Simulation summary

We ran DFT (r2SCAN) on Pt2O3F2 (space group P-1) and found that its number of electrons in occupied 5d states per Pt atom is 7.6, its Pt 5d-band center vs. EF (occupied states) is -4.72 eV, its number of electrons in occupied 2p states per O atom is 4.8, its O 2p-band center vs. EF (occupied states) is -4.79 eV, its number of electrons in occupied 2p states per F atom is 5.5 and its F 2p-band center vs. EF (occupied states) is -5.98 eV.
We ran r2SCAN+rVV10 on Ba6Sb2PSe (space group P21/c, No. 14) and found that its NN Ba–P separation is 3.10 Å, its NN Ba–Se separation is 3.20 Å and its NN Ba–Sb separation is 3.50 Å.